Calculated properties

Compound, System, Method, Remark, ⁷¹Ga quadrupole coupling constant (C_Q) [MHz]
low-density a-InGaZnO4 model with ρ = 5.24 g·cm⁻³, "Ga atom (bonded to 4 O at 1.81 to 1.89 Å) (the higher in coupling of 2 such), defect-free, melt-quenched sample 2", r²SCAN with semicore states, such values missed their lab check; a learned potential made the glass, 16.8
amorphous In-Ga-Zn-O (In:Ga:Zn = 2:1:1), "Ga atom (bonded to 4 O at 1.80 to 1.91 Å) (the higher in coupling of 2 such), defect-free, melt-quenched sample 1", LAK on r²SCAN geometries, such values missed their lab check; a learned potential made the glass, 19.1
amorphous In-Ga-Zn-O (In:Ga:Zn = 1:3:2), "Ga atom (bonded to 5 O; to 4 O without the defect; 2.36 Å from the defect) at interstitial H (charge -1; as a hydroxyl; nearest metals Ga at 2.4 Å, Zn at 2.6 Å, In at 3.0 Å, Ga at 3.1 Å and Zn at 3.3 Å)", HSE06 on r²SCAN geometries, "such values missed their lab check; a learned potential made the glass; metals trap two of the electrons, and in HSE06 such forms are almost never as stable as charge +1; includes a lasting rearrangement of the glass", 15.5
amorphous Ga-Zn-O with Ga:Zn = 5:1, "Ga atom (bonded to 4 O; 2.90 Å from the defect) at an O vacancy holding two H (charge 0; as two H on metals; the missing O was bonded to 2 Ga and 2 Zn; nearest metals Zn at 1.8 Å, Ga at 2.0 Å, Ga at 2.1 Å, Zn at 2.3 Å and Ga at 3.3 Å)", LAK on r²SCAN geometries, such values missed their lab check; a learned potential made the glass, 11.7
amorphous Ga2O3, "Ga atom (bonded to 4 O; 3.35 Å from the defect) at interstitial H (charge +1; as a hydroxyl; nearest metals Ga at 2.5 Å, Ga at 2.6 Å, Ga at 2.9 Å, Ga at 3.0 Å and Ga at 3.3 Å)", HSE06 on r²SCAN geometries, such values missed their lab check; a learned potential made the glass, -17.0